| crystal | case | theory | remark | result |
|---|---|---|---|---|
| NH2/NH-terminated β-Si3N4(0001) with 6.0 NH2 nm⁻² and 6.0 NH nm⁻² | C atom (in C4H13N2Si; bonded to 2 H, N and C; one of 2 alike) of the adsorbed product of the step N-SiH2(NEt2)* + NH2 → N-SiH(NH2)(NEt2)* + H (earlier: SiH2(NEt2)2 binds at N-H and loses NEt2 as HNEt2), coverage 0.67 per nm² | r2SCAN+rVV10 | the product may have lower forms | shortest C–H bond length 1.09 Å; largest bond length d(C–H) 1.10 Å; carbon–nitrogen bond length 1.46 Å; interatomic distance between bonded C atoms 1.53 Å; Δz above the uppermost heavy atom of the adsorbate-free surface 2.6 Å |
| silanol-terminated SiO2 (α-cristobalite, (101) face) with 4.9 single ≡Si–OH sites per nm² | C atom (in C2H7Cl2HfN2; bonded to 3 H and N; one of 2 alike) of the adsorbed product of the step O-HfCl3* + Me2NNH2 → O-HfCl2(NHNMe2)* + HCl (earlier: HfCl4 binds at O-H and loses Cl as HCl), coverage 0.61 per nm² | r2SCAN+rVV10 | the product may have lower forms | shortest C–H bond length 1.09 Å; largest bond length d(C–H) 1.10 Å; carbon–nitrogen bond length 1.47 Å; Δz above the uppermost heavy atom of the adsorbate-free surface 1.6 Å |
| pristine (-111) facet of m-ZrO2 | C atom (bonded to 3 H and Ga; one of 2 alike) of intact adsorbed GaMe3, coverage 0.75 per nm² | r2SCAN+rVV10 | - | shortest C–H bond length 1.09 Å; largest bond length d(C–H) 1.10 Å; carbon–gallium bond length 2.00 Å; Δz above the uppermost heavy atom of the adsorbate-free surface 2.0 Å |
| (OH + H)/Ge(100)-(2×1) (one pair per dimer, all OH on one side of the row) | C atom (in C2H5Zn; bonded to 2 H, C and Zn) of reacted ZnEt2 (split into C2H6OZn (with OH from the slab, on O) and C2H5 (on Ge)), coverage 0.78 per nm² | r2SCAN+rVV10 | other products may be lower | shortest C–H bond length 1.09 Å; largest bond length d(C–H) 1.10 Å; interatomic distance between bonded C atoms 1.53 Å; carbon–zinc bond length 1.93 Å; Δz above the uppermost heavy atom of the adsorbate-free surface 2.1 Å |
| bare anatase TiO2(101) | C atom (bonded to 3 H and C; one of 2 alike) of intact adsorbed acetylacetone (enol), coverage 0.86 per nm² | r2SCAN+rVV10 | - | shortest C–H bond length 1.09 Å; largest bond length d(C–H) 1.10 Å; interatomic distance between bonded C atoms 1.49 Å; Δz above the uppermost heavy atom of the adsorbate-free surface 2.7 Å |
| 4H-SiC(0001), with one OH on each top Si atom | C atom (bonded to 3 H and Al; one of 2 alike) of intact adsorbed AlMe2(OiPr), coverage 1.02 per nm² | r2SCAN+rVV10 | an idealized termination | shortest C–H bond length 1.09 Å; largest bond length d(C–H) 1.10 Å; carbon–aluminum bond length 1.96 Å; Δz above the uppermost heavy atom of the adsorbate-free surface 2.8 Å |
| a-Al2O3 (7.2 OH/nm²) | C atom (in C11H24N3Zr; bonded to 3 H and N; one of 6 alike) of reacted ZrCp(NMe2)3 (turned into C11H24N3Zr (with H from the slab, on O)), coverage 0.45 per nm² | r2SCAN+rVV10 | one small patch, and a learned potential made the glass; the surface is metastable, as it has a lower form; other products may be lower | shortest C–H bond length 1.09 Å; largest bond length d(C–H) 1.10 Å; carbon–nitrogen bond length 1.47 Å; Δz above the uppermost heavy atom of the adsorbate-free surface 0.5 Å |
| uncovered (110) face of tungsten | C atom (in C2H6Ga; bonded to 3 H and Ga, and to W of the surface) of the adsorbed product of the step GaMe3 → GaMe2* + Me*, coverage 0.88 per nm² | r2SCAN+rVV10 | the product may have lower forms | shortest C–H bond length 1.09 Å; largest bond length d(C–H) 1.10 Å; carbon–gallium bond length 2.04 Å; C–W(surf) bond length 2.64 Å; Δz above the uppermost heavy atom of the adsorbate-free surface 2.8 Å |
| hydroxylated (-111) facet of m-HfO2 bearing 2.3 terminal and 2.3 bridging OH groups plus 2.3 adsorbed H2O per nm² | C atom (in C2H5Zn; bonded to 3 H and C) of the adsorbed product of the step O-H* + ZnEt2 → O-ZnEt* + C2H6, coverage 0.76 per nm² | r2SCAN+rVV10 | the product may have lower forms | shortest C–H bond length 1.09 Å; largest bond length d(C–H) 1.10 Å; interatomic distance between bonded C atoms 1.53 Å; Δz above the uppermost heavy atom of the adsorbate-free surface 1.3 Å |
| hydroxylated wurtzite ZnO(0001), with 5.6 bridging OH per nm² | C atom (in C5H13InNO; bonded to 2 H, N and C) of the adsorbed product of the step O-InMe(dmp)* + H2O → O-In(OH)(dmp)* + CH4 (earlier: InMe2(dmp) binds at O-H and loses Me as CH4; dmp = 3-dimethylaminopropyl), coverage 0.92 per nm² | r2SCAN+rVV10 | the slab has an unscreened polarization field; the product may have lower forms | shortest C–H bond length 1.09 Å; largest bond length d(C–H) 1.10 Å; carbon–nitrogen bond length 1.47 Å; interatomic distance between bonded C atoms 1.53 Å; Δz above the uppermost heavy atom of the adsorbate-free surface 3.9 Å |
| clean, dimerized Si0.5Ge0.5(100) with p(2x2) dimer buckling | C atom (bonded to 3 H and N; one of 6 alike) of intact adsorbed HfCp(NMe2)3, coverage 0.82 per nm² | r2SCAN+rVV10 | one random arrangement of the alloy; partly dissociated, with a bond stretched by over 18%; at best metastable, as a reacted form is lower | shortest C–H bond length 1.09 Å; largest bond length d(C–H) 1.11 Å; carbon–nitrogen bond length 1.44 Å; Δz above the uppermost heavy atom of the adsorbate-free surface 1.2 Å |
| bare (010) face of beta-Ga2O3 | C atom (bonded to 3 H and C) of intact adsorbed EtSH, coverage 0.73 per nm² | r2SCAN+rVV10 | the surface is metastable, as it has a lower form; at best metastable, as a reacted form is lower | shortest C–H bond length 1.09 Å; largest bond length d(C–H) 1.10 Å; interatomic distance between bonded C atoms 1.51 Å; Δz above the uppermost heavy atom of the adsorbate-free surface 2.2 Å |
| bare NiSi(010), in the setting Pnma, whose b is the shortest axis | C atom (bonded to 3 H and N; one of 8 alike) of intact adsorbed Sn(NMe2)4, coverage 0.44 per nm² | r2SCAN+rVV10 | the thin slab distorts; the surface is metastable, as it has a lower form; at best metastable, as a reacted form is lower | shortest C–H bond length 1.09 Å; largest bond length d(C–H) 1.10 Å; carbon–nitrogen bond length 1.45 Å; Δz above the uppermost heavy atom of the adsorbate-free surface 5.1 Å |
| clean Si(100)-p(2×2) with buckled dimers | C atom (bonded to 3 H and Pt; C-Pt 2.12 Å; one of 2 alike) of intact adsorbed Pt(MeCp)Me3, coverage 0.85 per nm² | r2SCAN+rVV10 | partly dissociated, with a bond stretched by over 18%; at best metastable, as a reacted form is lower | shortest C–H bond length 1.09 Å; largest bond length d(C–H) 1.10 Å; Δz above the uppermost heavy atom of the adsorbate-free surface 2.4 Å |
| a-Ta2O5 (4.7 OH/nm²) | C atom (in C4H13N2OTi; bonded to 3 H and N; C-N 1.47 Å; one of 2 alike) of the adsorbed product of the step O-Ti(NMe2)3* + H2O → O-Ti(NMe2)2(OH)* + HNMe2 (earlier: Ti(NMe2)4 binds at O-H and loses NMe2 as HNMe2), coverage 0.79 per nm² | r2SCAN+rVV10 | one small patch, and a learned potential made the glass; the surface is metastable, as it has a lower form; the product may have lower forms | shortest C–H bond length 1.09 Å; largest bond length d(C–H) 1.10 Å; Δz above the uppermost heavy atom of the adsorbate-free surface -1.7 Å |
| (0001)-oriented AlN with three-quarters of a monolayer of fluorine atoms, referenced to the topmost aluminum layer | C atom (in CH3; bonded to 3 H, and to Al of the surface) of reacted InMe3 (split into C2H6In (on Al and F) and CH3 (on Al)), coverage 1.00 per nm² | r2SCAN+rVV10 | the slab has an unscreened polarization field; other products may be lower | shortest C–H bond length 1.09 Å; largest bond length d(C–H) 1.10 Å; C–Al(surf) bond length 1.96 Å; Δz above the uppermost heavy atom of the adsorbate-free surface 0.3 Å |
| distorted cubic TaN(100) without adsorbates | C atom (bonded to 3 H and Si; one of 3 alike) of intact adsorbed SiHMe3, coverage 0.65 per nm² | r2SCAN+rVV10 | the thin slab distorts; the surface is metastable, as it has a lower form; at best metastable, as a reacted form is lower | shortest C–H bond length 1.09 Å; largest bond length d(C–H) 1.10 Å; carbon–silicon bond length 1.86 Å; Δz above the uppermost heavy atom of the adsorbate-free surface 2.6 Å |
| uncovered (111) face of aluminum | C atom (in C2H6N; bonded to 3 H and N; one of 2 alike) of reacted Sn(NMe2)4 (split into C6H18N3Sn (on Al) and C2H6N (on Al)), coverage 0.91 per nm² | r2SCAN+rVV10 | other products may be lower | shortest C–H bond length 1.09 Å; largest bond length d(C–H) 1.10 Å; carbon–nitrogen bond length 1.45 Å; Δz above the uppermost heavy atom of the adsorbate-free surface 3.3 Å |